monoclinic K2Na2TlHg2VS8 (P2, #3) / r2SCAN+rVV10 / bulk modulus: 23 GPa
AlB2-type tantalum diboride (P6/mmm, #191) / r2SCAN / density: 12.30 g/cm³ / energy above competing phases: 66 meV/atom / cohesive energy: 7.42 eV/atom / states at Fermi level: 0.32 per eV per atom [lab value: density 12.5 g/cm³, cohesive energy 502.9 kcal/mol (derived from the formation enthalpy)]
rhombohedral MgTa2F12 (R-3, #148) / r2SCAN / density: 4.94 g/cm³ / energy above competing phases: -40 meV/atom / cohesive energy: 5.46 eV/atom
orthorhombic HgF2·H2O (Pnma, #62), (101) facet / r2SCAN+rVV10 / semilocal electron affinity: 6.35 eV / semilocal ionisation energy: 8.69 eV